Compound	Symmetry	System	Method	Remark	Result
GdCoSi	P4/nmm	-	r2SCAN	-	electronic density of states near the Fermi level (within about 0.2 eV) 0.538 states/eV per atom; spin polarization P close to the Fermi level -12.04 %; highest spin magnetic moment among all atomic sites 7.213 Bohr magnetons
Co2NiAl	P4/mmm	-	HSE03	-	electronic density of states near the Fermi level (within about 0.2 eV) 0.312 states/eV per atom; spin polarization P close to the Fermi level -2.21 %; highest spin magnetic moment among all atomic sites 1.994 Bohr magnetons
Hf3VN4	Pmmm	-	r2SCAN	-	electronic density of states near the Fermi level (within about 0.2 eV) 0.233 states/eV per atom; spin polarization P close to the Fermi level -16.22 %; highest spin magnetic moment among all atomic sites 1.966 Bohr magnetons
IrPd3	I4/mmm	-	WC	-	electronic density of states near the Fermi level (within about 0.2 eV) 1.672 states/eV per atom; average Fermi velocity 2.648 10⁵ m/s
ScGeSbTe4	R3m	-1.5% equibiaxial strain in (0001)	optB86b-vdW	-	electronic density of states near the Fermi level (within about 0.2 eV) 0.133 states/eV per atom
CuYIn	P63/mmc	-	OFR2	-	electronic density of states near the Fermi level (within about 0.2 eV) 0.588 states/eV per atom
La2NiZn	Amm2	+3% equibiaxial strain in (001)	PBEsol	-	electronic density of states near the Fermi level (within about 0.2 eV) 1.034 states/eV per atom; average Fermi velocity 2.346 10⁵ m/s; strain energy Es 7.602 meV atom⁻¹; mean biaxial stress (tension positive) 1.775 GPa
Ca2InSn	P4/mmm	-	HSE06	-	electronic density of states near the Fermi level (within about 0.2 eV) 0.310 states/eV per atom; Voigt–Reuss–Hill shear modulus 28.77 GPa; VRH-averaged elastic modulus E 68.97 GPa; C11 67.03 GPa; C12 10.03 GPa; C13 29.02 GPa
ordered YTe0.5Se0.5	R3m	-1.5% [11-20] uniaxial strain	LDA	-	electronic density of states near the Fermi level (within about 0.2 eV) 0.208 states/eV per atom
Zr4RuCu	Cmmm	-	AM05	-	electronic density of states near the Fermi level (within about 0.2 eV) 0.635 states/eV per atom
CoAl2	I4/mmm	-	r2SCAN	-	electronic density of states near the Fermi level (within about 0.2 eV) 0.506 states/eV per atom; average Fermi velocity 3.083 10⁵ m/s; Voigt–Reuss–Hill shear modulus 74.14 GPa; VRH-averaged elastic modulus E 192.5 GPa; C11 193.9 GPa; C12 165.8 GPa
PtAu3	P4/mmm	-	PBEsol	-	electronic density of states near the Fermi level (within about 0.2 eV) 0.400 states/eV per atom; average Fermi velocity 8.330 10⁵ m/s
Ti2GeC	R-3m	-	r2SCAN+D3(BJ)-ATM	doubtful: the average over energy may be far from the value at the Fermi level itself, and can even change the other way	electronic density of states near the Fermi level (within about 0.2 eV) 0.506 states/eV per atom; average Fermi velocity 4.062 10⁵ m/s
Ca3PtAl3Sn2	P-62m	-	TM	doubtful: the average over energy may be far from the value at the Fermi level itself, and can even change the other way	electronic density of states near the Fermi level (within about 0.2 eV) 0.373 states/eV per atom
InB3As4	R3m	under 10 GPa	HSE06	-	electronic density of states near the Fermi level (within about 0.2 eV) 0.139 states/eV per atom
PdTe	P42/mmc	-	rev-vdW-DF2	-	electronic density of states near the Fermi level (within about 0.2 eV) 0.267 states/eV per atom; average Fermi velocity 4.561 10⁵ m/s
BaInAlGe2	P3m1	-	rev-vdW-DF2	-	electronic density of states near the Fermi level (within about 0.2 eV) 0.157 states/eV per atom
V2In	I4/mmm	-	r2SCAN	-	electronic density of states near the Fermi level (within about 0.2 eV) 0.632 states/eV per atom; average Fermi velocity 3.819 10⁵ m/s
Ba2AuIn3	Cm	-	HSE06	-	electronic density of states near the Fermi level (within about 0.2 eV) 0.553 states/eV per atom
ordered GaSb0.75P0.25	P-43m	-	WC	-	electronic density of states near the Fermi level (within about 0.2 eV) 0.038 states/eV per atom
TaVWRu	P4mm	-	HSEsol	-	electronic density of states near the Fermi level (within about 0.2 eV) 0.270 states/eV per atom; average Fermi velocity 4.335 10⁵ m/s
Cu3Si	I4/mmm	-	r2SCAN+SOC	-	electronic density of states near the Fermi level (within about 0.2 eV) 0.215 states/eV per atom; average Fermi velocity 9.453 10⁵ m/s
HfTi3C2N2	I4/mmm	-	rev-vdW-DF2	-	electronic density of states near the Fermi level (within about 0.2 eV) 0.328 states/eV per atom
WAs2	C2/m	-	SCAN	-	electronic density of states near the Fermi level (within about 0.2 eV) 0.337 states/eV per atom